Within r2SCAN+rVV10, As₃In₄S (I4̄2m) is found to have a density of 5.19 g/cm³, a ΔE vs. competing phases of 111 meV/atom, a cohesive energy of the solid of 3.18 eV atom⁻¹ and an electronic density of states at the Fermi level N(EF) of 0.25 per eV per atom. Pb₃SSe₂ (Cmcm) was studied in r2SCAN+rVV10, where its density equals 8.15 g/cm³, its ΔE vs. competing phases equals 33 meV/atom and its cohesive energy of the solid equals 3.60 eV atom⁻¹. ordered Sn₀.₀₆₂₅Ge₀.₅₆₂₅Si₀.₃₇₅ (F4̄3m) was studied in r2SCAN, where its density equals 4.37 g/cm³, its ΔE vs. competing phases equals 40 meV/atom and its cohesive energy of the solid equals 4.10 eV atom⁻¹. Within r2SCAN, AuGaZr₃ (Pmc2₁) is found to have a density of 8.73 g/cm³, a ΔE vs. competing phases of 61 meV/atom, a cohesive energy of the solid of 5.17 eV atom⁻¹ and an electronic density of states at the Fermi level N(EF) of 0.89 per eV per atom. Within r2SCAN, Au₂Be₃Ir₂ (I4/mmm) is found to have a density of 15.51 g/cm³, a ΔE vs. competing phases of 3 meV/atom, a cohesive energy of the solid of 5.08 eV atom⁻¹ and an electronic density of states at the Fermi level N(EF) of 0.26 per eV per atom. H₂PdS₄ (C2/m) was studied in r2SCAN+rVV10, where its density equals 3.32 g/cm³ and its cohesive energy of the solid equals 3.19 eV atom⁻¹. GaH₂Na₃O₉P₂ (C2/m) was studied in r2SCAN, where its density equals 3.00 g/cm³, its ΔE vs. competing phases equals -15 meV/atom and its cohesive energy of the solid equals 4.70 eV atom⁻¹. Within r2SCAN, B₄Ga₂Mo₂Ta (Pmma) is found to have a density of 9.52 g/cm³, a ΔE vs. competing phases of 41 meV/atom, a cohesive energy of the solid of 5.97 eV atom⁻¹ and an electronic density of states at the Fermi level N(EF) of 0.24 per eV per atom. PtVO4 (I41md) was studied in r2SCAN+rVV10, where its density equals 8.35 g/cm³, its ΔE vs. competing phases equals 7 meV/atom and its cohesive energy of the solid equals 5.42 eV atom⁻¹. Within r2SCAN, AgMnO₆Te (P3̄1c) is found to have a density of 6.08 g/cm³, a ΔE vs. competing phases of 6 meV/atom, a cohesive energy of the solid of 3.98 eV atom⁻¹ and an electronic density of states at the Fermi level N(EF) of 0.29 per eV per atom. Within r2SCAN+rVV10, Ca₄SiTe₂ (I4̄2d) is found to have a density of 3.66 g/cm³, a ΔE vs. competing phases of 54 meV/atom and a cohesive energy of the solid of 3.95 eV atom⁻¹. Al₃Gd₄O₁₆Ta₂Tl (Cc) was studied in r2SCAN+rVV10, where its density equals 8.20 g/cm³, its ΔE vs. competing phases equals 25 meV/atom and its cohesive energy of the solid equals 6.97 eV atom⁻¹.